Simulation summary

HSE06 hybrid DFT run on β-Ga2O3 (C2/m), C on O's site next to C on O's site, charge +1, spin 1/2, on the O site with 3 Ga at a mean 1.91 Å and the O site with 3 Ga at a mean 1.91 Å, about Ci symmetry, nucleus: O with 4 Ga at 1.90 to 2.11 Å, 3.18 Å from the atom with the most spin, mean of 2 alike finished: net p spin on the atom (in its PAW sphere) = 0.011 electrons